{"compound": "NbVTe4", "space_group": "No. 164", "system": "double counting: fixed, kelvin: 600", "method": "PBEsol+DMFT at 600 K with a fixed double counting, paramagnetic", "DMFT gap in the paramagnetic phase [eV]": 0.0, "mass renormalisation factor within DMFT": 1.90, "γ_DMFT per f.u. [mJ/(mol K²)]": 23.2, "largest long-time local moment (z component, paramagnetic DMFT) [μ_B]": 1.20, "max. local √⟨m_z²⟩ (DMFT) [μ_B]": 2.23}
{"compound": "BaYGe2", "space_group": "No. 123", "method": "DFT-r2SCAN", "density [g/cm^3]": 5.31, "E_compound − E_competing phases [meV per atom]": 208, "energy of cohesion [eV/atom]": 4.12, "total DOS at the Fermi energy [per eV per atom]": 0.46}
{"compound": "Cr2TeSe (10-11)", "space_group": "No. 187", "method": "DFT-r2SCAN", "specific surface energy [J/m²]": 0.5}
{"compound": "wurtzite MgTe", "space_group": "No. 186", "method": "DFT-HSE06", "calculated energy gap [eV]": 3.4, "expt.": "band gap = 3.49 eV (β, wurtzite, direct)"}